{"formula": "alumina", "sg": "Cmc2₁", "expt.": "Al2O3 (α (corundum), R-3c): density 3.97 g/cm³ (298 K)", "xc": "GGA-PBEsol", "a-axis length [Å]": 9.719, "b-axis lattice constant [Å]": 5.530, "cell length c [Å]": 4.942, "theoretical density [g cm⁻³]": 2.549, "mean nearest-neighbor separation [Å]": 1.730, "shortest distance between aluminum and a neighbouring atom [Å]": 1.688}